## cobalt trifluoride in C2/c, transition: Néel
PBE force theorem, Monte Carlo results
antiferromagnetic ordering temperature T_N (force theorem): 219 K
expt.: CoF3 (perovskite): Néel temperature = 460 K